Formula	Space group	Case	Functional	Remark	Result
Sr/F co-substituted anatase TiO2 with 1 Sr on the Ti sublattice and 2 F on the O sublattice per 8 f.u.	-	lowest arrangement found, stress-free, space group P-42m, the ideal anatase cell's axes a ≤ b	r²SCAN+rVV10	this method missed its lab check	soft-mode wavenumber along a 49 cm-1; polar soft-mode frequency ω_SM along b 49 cm-1; wavenumber of the soft transverse optical phonon polarised along c 259 cm-1; ratio of the soft-mode dielectric strength to the ionic permittivity along a 0.11; soft-mode fraction of the ionic dielectric constant along b 0.11; soft-mode fraction of the ionic dielectric constant along c 0.19
freestanding ZrO2 membrane with (110) faces and 8 cation layers, derived from the cubic Fm-3m polymorph	-	with 2 H2O taken up on each face per 36 Å² cell	PBEsol on r²SCAN+rVV10 geometries	not checked against measurements; the film left that phase as it relaxed, and what it became depends on the search	surface excess energy per unit area relative to the parent crystal and gaseous H2O at 0 K, averaged over both sides -0.242 J/m²; relative energy ΔE taking the bulk m-phase (P21/c) and isolated H2O at 0 K as zero 74.4 meV per cation
CoSi	P213, #198	cobalt–silicon divacancy	r2SCAN	this method missed its lab check on diffusion in compounds; a lower path may exist; uses lower magnetic states in which it wasn't relaxed	diffusion energy barrier 1.37 eV; Q (formation plus migration), stoichiometric crystal at 300 °C 3.77 eV
N on O's site in amorphous In-Ga-Zn oxide (In:Ga:Zn = 1:3:2)	-	at an O site originally bonded to Ga at 1.82 Å, Ga at 1.83 Å, Zn at 1.99 Å	DD-PBE0	a learned potential made the glass; not checked against measurements, and a related check on crystals missed; one site in one model	trap depth E_c − E_t (1+/1-) 1.73 eV; trap level E_t − E_v (1+/1-) 2.25 eV
aqueous conversion of [RuO2F(OH)(H2O)] (trigonal bipyramidal, triplet) to [RuOF(OH)3] (trigonal bipyramidal, singlet)	-	balanced by liquid water	PBE0-D3(BJ)/SMD//B3LYP-D4 with no outer waters	not checked against measurements	standard ΔG at 25 °C -0.8 kJ/mol
adsorbed AlH(CH3)Cl on Al-terminated Al3Ta(110)	-	-	rev-vdW-DF2	-	shortest aluminum-aluminum bond from adsorbate to surface 2.69 Å; shortest Al-Ta distance (adsorbate Al, surface Ta) 2.79 Å; shortest Cl-Al distance (adsorbate Cl, surface Al) 2.40 Å; shortest H-Al distance (adsorbate H, surface Al) 1.75 Å; aluminum–carbon bond length in the adsorbate 1.98 Å; carbon–hydrogen bond length in the adsorbate 1.10 Å
O2(ads) → 2 O(ads) on Cp-covered Ru(0001) (1.9 Cp nm⁻²)	-	1.59 nm² cell	harmonic transition-state theory on optB88-vdW//rev-vdW-DF2	the same calculation in rev-vdW-DF2 missed its lab check on clean surfaces' barriers; the saddle is mainly another motion than the bond's breaking	log10 of the site-normalized backward rate constant in s⁻¹ at unit coverages, 300 °C -19.5
β-Si3N4(0001) surface terminated with 6.0 NH2 and 6.0 NH per nm²	-	band of the symmetric N-H stretch of weakly hydrogen-bonded NH2 bonded to Si (one mode per cell) at the reacting site before the step N-H* + SiH2I2 → N-SiH2I* + HI, 1.5 nm² cell	rev-vdW-DF2	such values missed their lab check in r2SCAN+rVV10	harm. freq. 3392 cm-1
a-InGaZnO (In:Ga:Zn = 2:1:2)	-	In atom (bonded to 6 O; to 4 O without the defect; 3.13 Å from the defect) at an O vacancy (charge +2; the missing O was bonded to 1 In, 1 Ga and 1 Zn; nearest metals Zn at 2.3 Å, Ga at 2.7 Å, In at 3.0 Å, In at 3.1 Å and Ga at 3.4 Å)	LAK on r²SCAN geometries	such values missed their lab check, which had only other elements; a learned potential made the glass	¹¹⁵In quadrupole coupling C_Q (eQV_zz/h) -194 MHz
reaction Rh(C2H4)2(Cp)* → Rh(C2H4)(Cp)* + C2H4* on Si-terminated MnP-type RhSi(011) (axes b < a < c)	-	-	rev-vdW-DF2	this method puts whole depositions too far uphill	Δ_rE for separately adsorbed species -1.66 eV
adatom-bearing Mo(110)	-	reaction Mo* + 2 Hacac(g) → Mo(acac)2(g) + H2(g) at the added Mo atom (originally bonded to 4 Mo), 1.75 nm² cell	rev-vdW-DF2//r²SCAN+rVV10	not checked against measurements	net reaction energy per atom removed 1.09 eV
SF6/MgO(100) adsorption system with a bare substrate	-	coverage 0.71 per nm², intact	r²SCAN+rVV10	-	shortest adsorbate–surface F–Mg distance 2.62 Å; maximum change in S–F bond length upon adsorption 0.009 Å
an isolated pair of neutral Ge and Rh atoms	-	lowest electronic state found, relative to the separate atoms	scalar-relativistic LDA	not checked against measurements	V(r = 0.7 Å) 647.4 eV; V(r = 0.8 Å) 392.6 eV; V(r = 0.9 Å) 244.6 eV; V(r = 1 Å) 153.0 eV; V(r = 1.1 Å) 94.17 eV; V(r = 1.2 Å) 56.19 eV
intermediate in the aqueous cleavage of the Ti-N bond of Ti(OOH)(OH)2-NHTi(OH)3 (a cluster model of titanium nitride in peroxide) by HF	-	3 further explicit waters, etchant at 1 mol/L, a path on which the metal first binds the new group; at this point: with the bond whole and a new group other than water on the metal	ωB97M-V/SMD//B3LYP-D4	-	Wiberg bond index (WBI) for the Ti-N bond to the departing group 0.46; q_IAO(central Ti) 1.51 e; IAO atomic charge on the departing N atom -0.94 e; Wiberg bond index of the newly formed Ti–F bond 0.71
Gd-for-Hf substitution at the (100)-plane 180° ferroelectric domain wall in o-phase (Pca2_1) HfO2	-	with the tetragonal pattern kept and the polar layers in register, charge -1, defect at (0, 0, 0) of the non-polar parent's cell, one defect per 51 Å² of wall	r²SCAN+rVV10	not checked against measurements; uncorrected for its images' field, which can attract the wall	absolute difference in defect energy between the two domains 0.005 eV
amorphous Ga-Zn mixed oxide with a molar Ga-to-Zn ratio of 1:5	-	Zn atom (with a share of the trapped electrons; neighbours O at 2.05, 2.07 and 2.21 Å; nearest metal Zn at 2.50 Å; 2.33 Å from the defect) at interstitial H (charge -1; as a hydroxyl; nearest metals Zn at 2.3 Å, Zn at 2.4 Å, Ga at 2.5 Å, Zn at 2.5 Å and Zn at 2.6 Å)	HSE06 ΔSCF on r²SCAN geometries	not checked against measurements; a learned potential made the glass; it may ionize in a larger cell; metals trap two of the electrons, and in HSE06 such forms are almost never as stable as charge +1; includes a lasting rearrangement of the glass; without the cell's charged background, about 0.2 eV higher per unit of positive charge	E_B(Zn 2p) − ⟨E_B(Zn 2p, defect-free film)⟩ -0.19 eV
the gas-phase dissociative electron attachment e⁻ + RuO2(OH) → RuO2⁻ + OH	-	-	PBE0-D3(BJ)//ωB97X-D3(BJ)	not checked against measurements	0 K thermochemical threshold energy 0.97 eV
Si	Fd-3m	ordered alloy with Sn on 1 of 32 Si sites, neutral Si31Sn cell of symmetry I-43m	RPBE	-	mean lattice parameter ⟨a⟩ (host-cell basis) 5.533 Å
a regular Al-O bond near the interface of amorphous Al2O3 on bixbyite In2O3(001)	-	2.8 Å into the amorphous Al2O3 from interface 1, total charge 0, reaction: Al-O + H2 → Al-H + H-O	RPBE	one path at one site in one model; the bonds that change differ from those named; not checked against measurements	activation barrier in the forward direction 0.81 eV; barrier height for the reverse reaction 0.50 eV; ΔE_rxn 0.32 eV
the gas-phase dissociative ionization e⁻ + MoCl3Br2 → MoCl3Br⁺ + Br + 2 e⁻	-	-	B2GP-PLYP-D3(BJ)//ωB97X-D3(BJ)	not checked against measurements	0 K thermochemical threshold energy 9.98 eV
gas-phase dissociation SnMeI3 → SnI3 + CH3	-	-	B2GP-PLYP-D3(BJ)//ωB97X-D3(BJ)	not checked against measurements	bond dissociation energy at 0 K 2.54 eV
GaInO4Zn	P2/m, #10	substitutional tungsten impurity at the indium site complexed with a vacancy on the gallium sublattice, with its cations ordered, in its lowest form at each charge	r2SCAN	the supercell may bias an open shell's anisotropy; not checked against measurements	lowest eigenvalue of the elastic dipole tensor in charge state +2, with the Fermi level at the VBM (positive for lattice expansion) -2.4 eV; elastic dipole tensor, middle principal component, q = +2, E_F at VBM, positive if the defect expands the lattice 1.7 eV; P_max(q = +2, E_F = E_VBM), largest eigenvalue of the elastic dipole tensor (positive = expansion) 4.9 eV
bare Cu(100)	-	ordered monolayer of the phosphonic acid C8H19O3P (R-PO(OH)2 → RPO3* + H2, R = octyl), 3.94 molecules per nm², 1 per cell	BEEF-vdW on rev-vdW-DF2 geometries	not checked against measurements	ΔE_rxn per molecule (vs uncoated surface + gas, negative if favourable) -1.39 eV; surface work function prior to functionalisation 4.73 eV
the asymmetric 52.2° grain boundary (5 -11 3)/(-5 -9 7) (Σ31) in CsCl-type RuAl	-	-	r²SCAN + Landauer transport	this method missed its lab check on pure metals' clean boundaries; a lower structure may exist; without spin, though a magnetic state lies lower	ASR (area-specific resistance) 1.68 fΩ m²; mean electron reflection probability for incidence from the (5 -11 3) grain 69.1 %; mean electron reflection probability for incidence from the (-5 -9 7) grain 69.9 %; Landauer–Büttiker conductance per unit area 0.4141 ×10¹⁵ S/m²